Calculated properties

According to vdW-DF3-opt2, the neutral point defect C_i in Ag2AuCa4 (space group R-3m, #166) (28-atom cell, from the pure elements) (remark: doubtful: it includes the strain energy of another functional's geometry) has an energy of formation of 1.8 eV.
According to r²SCAN, the point defect Co_Cu in stannite-type ZnCu2GeTe4 (1 in 8) (remark: doubtful: the moment doesn't fit the electron count, so bands are partly filled on this k-mesh) has a calculated energy gap between occupied and unoccupied states of 0.000 eV.